Computed values

* ZrMoN2 in No. 123: PBEsol DOS near E_F (about ±0.2 eV) 0.662 states/eV per atom, average Fermi velocity 4.866 10⁵ m/s
* AgAl in P-6m2: LDA DOS near E_F (about ±0.2 eV) 0.263 states/eV per atom, average Fermi velocity 9.805 10⁵ m/s
* NbW in Cmmm: r²SCAN DOS near E_F (about ±0.2 eV) 0.585 states/eV per atom
* CuAl4 in Ccce: vdW-DF (remark: doubtful: the k-mesh, or the interpolation on it, may be too coarse) DOS near E_F (about ±0.2 eV) 0.347 states/eV per atom
* CoRh in No. 12, lattice fixed to that of RuRh: PBEsol DOS near E_F (about ±0.2 eV) 1.627 states/eV per atom, average Fermi velocity 2.492 10⁵ m/s, degree of spin polarisation around E_F -26.43 %, largest local spin magnetic moment μ_spin 1.983 Bohr magnetons
* YNi2B2C in No. 139: PBEsol DOS near E_F (about ±0.2 eV) 0.462 states/eV per atom
* TaP2 in No. 12, lattice fixed to that of MoP2: PBEsol DOS near E_F (about ±0.2 eV) 0.109 states/eV per atom
* CuO in No. 131, biaxial ε_∥ = +2%, (001) plane: PBE DOS near E_F (about ±0.2 eV) 0.553 states/eV per atom, average Fermi velocity 2.998 10⁵ m/s, strain energy E_s 4.059 meV/atom, average in-plane stress (tensile positive) 3.651 GPa